We ran Boltzmann equation in PET-MAD, on a structure that the potential relaxed and DFT didn't on Sn2Ta2O9 (space group C2/c) (temperature: 300, grain: 20) and found that its average lattice thermal conductivity at room temperature for a grain size of 20 nm (BTE, machine-learning potential) is 3.63 W/(m·K).